Simulation summary

the relaxation of a second structure type (r2SCAN) predicts that cubic Mg₂Si has a calculated change of the functional's gap to the rutile form of -0.44 eV and a change of volume to the rutile form of 15.6 %.